Task: estimate the HSE06 hybrid DFT result for the (100) face of PoGa<sub>2</sub>Se<sub>4</sub> [I4/m] (3.8 Å slab) (remark: doubtful: it includes the strain energy of another functional's geometry).
Answer: γ<sub>surf</sub> 0.42 J/m2

Task: estimate the DFT (PBEsol) result for the (101) surface of Rh5Zn4Si [P4/mmm] (11.6 Å film).
Answer: γ<sub>surf</sub> 2.32 J/m2

Q: What does r2SCAN meta-GGA give for the (001) face of TaTi<sub>2</sub>O<sub>6</sub> [P4<sub>2</sub>/mnm] (4.5 Å slab)?
A: The γ<sub>surf</sub> is 1.70 J/m2.

Q: What does DFT (PBEsol) give for the (110) face of Ru<sub>4</sub>Ir<sub>5</sub> [I4/mmm] (11.4 Å slab)?
A: The γ<sub>surf</sub> is 3.66 J/m2.

Task: estimate the rev-vdW-DF2 result for the (111) surface of PuRh3 [Pm-3m] (6.8 Å film) (remark: doubtful: it includes the strain energy of another functional's geometry).
Answer: γ<sub>surf</sub> 2.20 J/m2

Q: What does DFT (PBEsol) give for the (10-10) surface of Sc3Pt2Ga3 [P-62m] (12.2 Å film)?
A: The γ<sub>surf</sub> is 1.71 J/m2.

Q: What does HSE06 hybrid DFT give for the (100) face of ordered In<sub>0.2</sub>Al<sub>0.8</sub>P [I-4] (4.4 Å slab)?
A: The γ<sub>surf</sub> is 1.22 J/m2.

Q: What does HSE06 hybrid DFT give for the (001) face of MgH<sub>2</sub>OCl<sub>2</sub> [Pnma] (5.6 Å slab)?
A: The γ<sub>surf</sub> is 0.32 J/m2.

Task: estimate the SevenNet-l3i5 (machine-learned potential) result for the (10-10) face of UCoAl [P-62m] (5.6 Å slab).
Answer: γ<sub>surf</sub> 1.70 J/m2

Task: estimate the DFT (PBEsol) result for the (001) face of ScCr<sub>2</sub>Te<sub>4</sub> [C2/m] (6.1 Å slab).
Answer: γ<sub>surf</sub> 0.78 J/m2

Q: What does DFT (PBEsol) give for the (100) face of ordered Ga<sub>0.6</sub>Al<sub>0.4</sub>P [C2] (4.3 Å slab)?
A: The γ<sub>surf</sub> is 1.44 J/m2.

Task: estimate the r2SCAN+SOC result for the (010) surface of ScZr5Rh6 [Cmmm] (6.9 Å film) (remark: doubtful: it includes the strain energy of another functional's geometry).
Answer: γ<sub>surf</sub> 1.57 J/m2